{"formula": "(100)-oriented Sc2FeAl4Ge2 surface", "sg": "#139", "case": "thickness t = 6.0 Å", "xc": "PBEsol+DMFT", "calculated E_gap [eV]": 0.0}
{"formula": "(100)-oriented YNiGe2 surface", "sg": "#63", "case": "thickness t = 10.1 Å", "xc": "HSE06", "calculated E_gap [eV]": 0.0}